Task: estimate the r²SCAN result for Ti on the Al sublattice at the Σ5 (310)[001] symmetric tilt GB of θ-phase CuAl2 (substitutional at the most compressed Al site, one solute per 0.91 nm²) (remark: not checked against measurements).
Answer: segregation energy from a substitutional site in bulk CuAl2 (negative if bound) 0.57 eV